DFT results

In5ScN6 (P31m) by PBEsol => lowest optical phonon at the zone centre (negative if imaginary) 89.32 cm⁻¹
WSSe, 2D slab, uniaxial ε = +1.5% along the shortest lattice translation by WC (remark: doubtful) => electron affinity 3.3 eV
LiAlPI (P63mc), ε_biax = +2% in the (0001) plane, all other strains zero by PBEsol => energy relative to the unstrained cell 3.711 meV/atom, mean in-plane stress, positive in tension 1.138 GPa
Al2Co (P4/mmm) by PBEsol => formation energy -0.4 eV/atom
NiAs-type molybdenum mononitride (P63/mmc), under uniaxial strain of +2% in the [1-100] direction, other dimensions fixed by LDA => mean distance to the nearest neighbour 2.160 Å, shortest distance from N to its first shell of neighbours 2.160 Å, longest distance from N to its first shell of neighbours 2.165 Å
silver gallium telluride (I-42d) by PBE => formation energy -0.3 eV/atom [expt.: formation enthalpy -140.2 kJ/mol, or -0.3633 eV/atom]
In4P2AsSb (P-4m2), +1.5% biaxial strain parallel to (001) by PBEsol => lattice constant a 4.373 Å, lattice constant c 11.98 Å, density 5.204 g/cm³, mean distance to the nearest neighbour 2.623 Å, shortest distance from As to its first shell of neighbours 2.645 Å, longest distance from As to its first shell of neighbours 2.645 Å
Ge2ZrSnO6 (R3m), +2% biaxial strain parallel to (10-10) by PBEsol => electron effective mass 0.79 m_e
TiMoN2 (P-6) by TPSS (remark: doubtful: it includes the strain energy of another functional's geometry) => formation energy -0.9 eV/atom
ZrTaSi2 (P21/m), -1.6% uniaxial strain along [001] by PBEsol => longest distance from Ta to its first shell of neighbours 2.771 Å, mean transverse strain 0.499 %
GaTe, sheet, -1% biaxial strain in its plane by PBEsol => hole mass (harmonic mean over directions) 0.180 m_e, energy relative to the unstrained cell 1.987 meV/atom, mean in-plane stress, positive in tension -0.801 N/m
PbGeO2 (P4/nmm) by PBE (remark: doubtful: it includes the strain energy of another functional's geometry) => formation energy -1.0 eV/atom
AgCu2Ge (Pm), -1.5% uniaxial strain along [010] by PBE (remark: doubtful) => energy relative to the unstrained cell 0.736 meV/atom
TiMn2 (P63/mmc) by r2SCAN => density of states within about 0.4 eV of the Fermi level 1.152 states/eV per atom
Si2CGe (R3m), under uniaxial strain of -1.5% in the [0001] direction by GFN1-xTB (tight binding) => density of states at the Fermi level 0.104 states/eV per atom, energy relative to the unstrained cell 2.567 meV/atom, uniaxial stress, positive in tension -3.385 GPa
SnSi5 (P3m1) by r2SCAN (remark: doubtful: the gap is so narrow that the bands may be inverted) => hole mass (harmonic mean over directions) 0.195 m_e